Simulation summary

| Crystal | Case | Theory | Remark | Magnetic moment within the departing fragment's atomic spheres (at 7.88 fs) [μB] | Magnetic moment within the departing fragment's atomic spheres (at 17.37 fs) [μB] | Magnetic moment within the departing fragment's atomic spheres (at 29.22 fs) [μB] | Magnetic moment within the departing fragment's atomic spheres (at 46.73 fs) [μB] | Magnetic moment within the departing fragment's atomic spheres (at 75.65 fs) [μB] | Magnetic moment within the departing fragment's atomic spheres (at 110.39 fs) [μB] |
|---|---|---|---|---|---|---|---|---|---|
| OH-bearing amorphous SiO₂ in reconstructed form, with HF added at 0.7 per nm² | recoil ejection of SiF(OH) from the surface, outward-normal kick to SiF(OH) (2× Si-O surface bonds, Si at −2.58 Å relative to the highest atom), 1.45 nm² cell area, 0 K, one trajectory, 15.68 eV recoil, fragment comprising the kicked atoms and ligands that remained bound to them, less any that dissociated | r²SCAN molecular dynamics | a learned potential made the glass | 0.00 | 0.00 | 0.00 | 0.00 | 0.00 | 0.00 |